Computed values

crystal, space group, method, result
Ag2BaBiSb, "P4/nmm, No. 129", r2SCAN+rVV10, states at the Fermi level per eV per atom of its element (Ba 5d) 0.20; states at the Fermi level per eV per atom of its element (Ag 4d) 0.069; states at the Fermi level per eV per atom of its element (Bi 6s) 0.038; states at the Fermi level per eV per atom of its element (Bi 6p) 0.48; states at the Fermi level per eV per atom of its element (Sb 5s) 0.009; states at the Fermi level per eV per atom of its element (Sb 5p) 0.43
Ti5Pd4P4, I4/m, DFT-r2SCAN, interband ε2 (3 eV) 14; interband ε2 (5 eV) 8.3